{"compound": "P63/mmc Co(0001) on P-3m1 BaMg2P2(0001), fit 2", "method": "r2SCAN+rVV10", "d_min (film–substrate) [angstrom]": 2.48, "interface dipole potential [eV]": 2.31}
{"compound": "film of trigonal silicon nitride (10-10) on cubic carbon(110)", "method": "r2SCAN+rVV10", "d_min (film–substrate) [angstrom]": 1.43}
{"compound": "film of orthorhombic nickel germanide (101) on antifluorite potassium telluride (110)", "method": "r2SCAN+rVV10", "d_min (film–substrate) [angstrom]": 2.57, "interface dipole potential [eV]": 2.17}
{"compound": "film of rhombohedral cesium oxide (0001) on cubic silicon(111)", "method": "r2SCAN+rVV10", "d_min (film–substrate) [angstrom]": 3.69}
{"compound": "P4/nmm LaOBr(001) on R-3 Ba2BiSbO6(01-12)", "method": "r2SCAN+rVV10", "d_min (film–substrate) [angstrom]": 3.38}
{"compound": "film of orthorhombic disilicon dinitride oxide (010) on silica(101) (P41212)", "method": "r2SCAN+rVV10", "d_min (film–substrate) [angstrom]": 1.62}
{"compound": "film of tantalum nitride (10-10) (P-6m2) on orthorhombic platinum tetrafluoride (100)", "method": "r2SCAN+rVV10", "d_min (film–substrate) [angstrom]": 2.13, "interface dipole potential [eV]": -3.98}
{"compound": "Im-3m Li(100) on Cmmm Ta5B6(010), fit 4", "method": "r2SCAN+rVV10", "d_min (film–substrate) [angstrom]": 2.14}
{"compound": "Pm-3m LaSn3(111) on R-3m KDyS2(0001)", "method": "r2SCAN+rVV10", "d_min (film–substrate) [angstrom]": 3.67, "interface dipole potential [eV]": 1.63}
{"compound": "P63/mmc Lu(10-11) on Cmc21 Ag2GeS3(100)", "method": "r2SCAN+rVV10", "d_min (film–substrate) [angstrom]": 2.53, "interface dipole potential [eV]": -1.74}
{"compound": "Fm-3m Au(111) on P-421m BaS3(101), fit 2", "method": "r2SCAN+rVV10", "d_min (film–substrate) [angstrom]": 2.40, "interface dipole potential [eV]": 1.25}
{"compound": "film of face-centered cubic aluminum(100) on cubic aluminum arsenide (100), coincidence cell 2", "method": "r2SCAN+rVV10", "d_min (film–substrate) [angstrom]": 2.60, "interface dipole potential [eV]": -0.369}
{"compound": "film of tetragonal Zr2Ni(101) on orthorhombic arsenic pentoxide (101)", "method": "r2SCAN+rVV10", "d_min (film–substrate) [angstrom]": 1.83, "interface dipole potential [eV]": -2.04}
{"compound": "film of monoclinic tantalum triselenide (001) on cubic indium oxide (100)", "method": "r2SCAN+rVV10", "d_min (film–substrate) [angstrom]": 1.81, "interface dipole potential [eV]": -0.175}
{"compound": "film of face-centered cubic gold(111) on monoclinic PbTi3O7(001)", "method": "r2SCAN+rVV10", "d_min (film–substrate) [angstrom]": 2.35, "interface dipole potential [eV]": 1.14}
{"compound": "P6/mmm NbB2(10-11) on P21/c La2SiO5(010)", "method": "r2SCAN+rVV10", "d_min (film–substrate) [angstrom]": 1.47, "interface dipole potential [eV]": 1.16}
{"compound": "film of monoclinic molybdenum ditelluride (001) on rhombohedral RbNdO2(0001)", "method": "r2SCAN+rVV10", "d_min (film–substrate) [angstrom]": 3.78, "interface dipole potential [eV]": 2.93}
{"compound": "film of cubic iridium(110) on trigonal tellurium(10-10)", "method": "r2SCAN+rVV10", "d_min (film–substrate) [angstrom]": 2.55, "interface dipole potential [eV]": 0.359}
{"compound": "P63/mmc Ti2AlN(0001) on Fm-3m BaO(100), fit 2", "method": "r2SCAN+rVV10", "d_min (film–substrate) [angstrom]": 1.78, "interface dipole potential [eV]": 3.02}
{"compound": "Pm-3m CoAl(110) on I-42d AgAlTe2(103), fit 4", "method": "r2SCAN+rVV10", "d_min (film–substrate) [angstrom]": 2.28, "interface dipole potential [eV]": -0.237}
{"compound": "film of face-centered cubic platinum(111) on M-LiTa3O8(110)", "method": "r2SCAN+rVV10", "d_min (film–substrate) [angstrom]": 2.03, "interface dipole potential [eV]": -0.0896}
{"compound": "film of D03 triiron silicide (110) on hexagonal silicon nitride (10-10)", "method": "r2SCAN+rVV10", "d_min (film–substrate) [angstrom]": 1.92, "interface dipole potential [eV]": -0.722}
{"compound": "Im-3m Na(110) on C2/c Ta2O5(111)", "method": "r2SCAN+rVV10", "d_min (film–substrate) [angstrom]": 2.23, "interface dipole potential [eV]": -1.02}
{"compound": "film of cubic scandium arsenide (100) on cubic aluminum phosphide (100)", "method": "r2SCAN+rVV10", "d_min (film–substrate) [angstrom]": 2.68, "interface dipole potential [eV]": -0.903}